Calculated properties

Crystal & Symmetry & Case & Theory & Result \\
\hline
orthorhombic Zr3TaN2 (zirconium tantalum nitride) & Cmcm, no. 63 & (100) facet, 11.4 Å film & HSE06 & density of electronic states g(E) within roughly 0.2 eV on either side of the Fermi level 0.476 states/eV per atom \\
monoclinic PtSn3S6Te2 & Cm, no. 8 & - & BLYP & theoretical largest spacing between adjacent energy levels near the Fermi level 0.224 eV; theoretical energy gap between occupied and unoccupied states 0.224 eV \\
La2Pt8P & Cm & neutral La-on-Pt antisite (site 2 of 5), 33-atom cell & PBEsol & density of electronic states g(E) within roughly 0.4 eV on either side of the Fermi level 0.505 states/eV per atom \\
trigonal Tl2CrF6 (thallium chromium fluoride) & P-3m1, no. 164 & - & HSE06 & magnetic moment per atom 0.2 μB/atom \\